Computed values

When a C atom (in C5H10O2; bonded to 4 C) of reacted tBuCOOH (turned into C6H13O2 (with CH3 from the slab, on Si)) on silylated SiO2 (α-cristobalite, (101) face) with 2.4 –OSi(CH₃)₃ and 2.4 residual OH per nm² (adsorbate coverage of 0.61 per nm²) is calculated with HSE06 ΔSCF on r2SCAN+rVV10 geometries (remark: not checked against measurements; one of several forms of this termination; other products may be lower), the core-level C 1s binding-energy shift (relative to C bonded to 4 C in gaseous tBuCOOH) is -1.12 eV.